Calculated properties

Within PET-OMAD-S (machine-learned potential), HfZr (Cmmm) (at 1.5 GPa) is found to have a V/N of 21.3 Å³/atom.
Within optB88-vdW, caesium silver antimony bromide (Cs2AgSbBr6) (P4/mmm) (ordered P4/mmm structure with 67% unlike-atom pairs) is found to have a calculated energy gap of 0.00 eV. Experiment gives Cs2AgSbBr6 (double perovskite, Fm-3m) a band gap of 1.64 eV (indirect).
Au2ClBr (P3m1) was studied in DFT (LDA), where its calculated energy gap equals 0.00 eV.
Sb2Sr2CdFe2O8 (I4/mmm) was studied in r2SCAN+rVV10 (remark: doubtful: it includes the strain energy of another functional's geometry), where its ΔE_f equals -1.69 eV atom⁻¹.
Mo3Ru4NiB2 (P4/mbm) was studied in DFT-PBE, where its ΔE_f equals -0.10 eV atom⁻¹.
AuAg2In (P3m1) was studied in DFT-PBE, where its V/N equals 19.4 Å³/atom.
TaZrCN (P4/mmm) (in the unit cell of TaNbCN) was studied in DFT-PBEsol, where its nearest-neighbor distance averaged over all atoms equals 2.202 Å and its average nearest-neighbor distance at the 6-coordinate Zr site equals 2.205 Å.
Within HSE06@PBE, CdZnCl4 (I-4) is found to have a calculated energy gap of 5.01 eV.
AlYO3 (P3m1) (under biaxial strain of +2% in the (0001) plane) was studied in PET-OMat-S (machine-learned potential), where its E(ε) − E(0) equals 8.286 meV per atom and its ⟨σ_∥⟩ (tension positive) equals 5.085 GPa.
Within PET-OMat-S (machine-learned potential), a nanosheet of HfWS2Se2 is found to have a ΔE_f of -0.90 eV atom⁻¹.
Within DFT-PBEsol, Sn2SeS3 (R-3m) is found to have a K_0 of 40 GPa.
Within DFT-PBEsol, LuScSi2O7 (C2) (remark: doubtful: it includes the strain energy of another functional's geometry) is found to have a ΔE_f of -3.21 eV atom⁻¹.